First-principles data

With DFT (r2SCAN), we obtain for Sb-121 Mossbauer data on Sr2LaSbO6 (space group R-3, no. 148) a Sb isomer shift relative to InSb of 8.10 mm/s, a Sb quadrupole interaction eQV_zz of 0.28 mm/s, a principal component of the electric field gradient at the antimony site of -0.63 ×10²¹ V/m² and a (V_xx − V_yy)/V_zz at the Sb site of 0.00. Calculations on MnUO4 (space group Cmmm) with r2SCAN+U yield a net spin moment of 0.83 Bohr magnetons per atom. Calculations on CrRuRh2 (space group Pmm2, no. 25) with DFT (r2SCAN) yield a Cr 3d electron count per atom (filled states) of 4.9, an occupied Cr 3d band centre relative to E_F of -2.38 eV, a Ru 4d electron count per atom (filled states) of 7.2, an occupied Ru 4d band centre relative to E_F of -3.13 eV, a Rh 4d electron count per atom (filled states) of 8.2 and an occupied Rh 4d band centre relative to E_F of -3.32 eV. Experiment gives La3Ta0.5Ga5.5O14 (alloy, langasite type, P321) a density of 6.12 g/cm³ (single crystal, 298 K). With DFT (r2SCAN), we obtain for La6Ga11TaO28 (space group C2, no. 5) an E_hull of 2 meV per atom, an atomisation energy per atom of 5.84 eV/atom, a mass per unit volume of 6.13 g/cm3 and an E_form (SOC) of -2.750 eV/atom. With DFT (r2SCAN), we obtain for Ca2Sc3S6 (space group C2/m, no. 12) an interband ε_2 at 3 eV of 0.65 and an interband ε_2 at 5 eV of 6.5. With r2SCAN+U, we obtain for Sr4Ti3MoO12 (space group C2/m) an energy offset ΔE to the next same-spin valence band of 0.01 eV. With DFT (r2SCAN), we obtain for HfZrCu2 (space group P4/mmm, no. 123) a mean Bader atomic volume of hafnium of 15.0 Å^3, a mean Bader atomic volume of zirconium of 16.4 Å^3 and a mean Bader atomic volume of copper of 18.5 Å^3. Calculations on Na2CuMgBr5 (space group Cmc21, no. 36) with r2SCAN+rVV10 yield a volume per atom of 24.9 Å³ per atom.